DFT results

Crystal & Method & Remark & Result \\
\hline
gas-phase dissociative electron attachment e⁻ + MoCl(NMe2) → Mo(NMe2) + Cl⁻ & ωB97M-V//ωB97X-D3(BJ) & not checked against measurements & thermochemical threshold at 0 K 1.00 eV \\
CH3CHCH3* on Si-terminated t-WSi2(112) & rev-vdW-DF2 & - & d_min(C–Si), adsorbate C to surface Si 1.93 angstrom; intramolecular C–C bond length of the adsorbed species 1.53 angstrom \\